{"compound": "scandium tellurate (Sc2TeO6)", "space_group": "#150", "method": "r2SCAN, of the electrons alone, at long wavelengths", "birefringence": 0.056, "refractive index": 2.015}
{"compound": "TlYS2", "space_group": "R-3m", "method": "Boltzmann equation in r2SCAN+rVV10", "share of the lattice thermal conductivity that is tunnelling between modes at 300 K by the Boltzmann equation in r2SCAN [%]": 3.59, "ratio of the best direction's lattice thermal conductivity to the worst's at 300 K by the Boltzmann equation in r2SCAN": 1.88, "lattice thermal conductivity in its worst direction at 300 K by the Boltzmann equation in r2SCAN [W/(m K)]": 1.54, "mean width of the phonons, as a share of their frequency, at 300 K by the Boltzmann equation in r2SCAN [%]": 2.75, "mean lattice thermal conductivity in r2SCAN with dispersion forces at 300 K [W/(m K)]": 2.45}
{"compound": "olivine-type NaGdGeO4", "method": "hybrid DFT (HSE06)", "calculated least direct gap [eV]": 5.54, "calculated band gap with spin-orbit coupling [eV]": 5.42}
{"compound": "Li3Zn3ScTi5O16", "space_group": "P21", "method": "hybrid DFT (HSE06)", "net magnetic moment [μB/atom]": 0.00}
{"compound": "As2 Mn2 O9 Ra1", "space_group": "#5", "method": "r2SCAN+U", "shear modulus [GPa]": 28, "Young's modulus [GPa]": 72}
{"compound": "α-gallia", "space_group": "#167", "method": "hybrid DFT (HSE06)", "net magnetic moment [μB/atom]": 0.00}
{"compound": "O6 Sr2 U1 Zn1", "space_group": "#14", "method": "hybrid DFT (HSE06)", "calculated band gap [eV]": 3.66}
{"compound": "Mg1 O5 V2", "space_group": "#63", "method": "DFT (r2SCAN)", "volume [Å³/atom]": 12.6}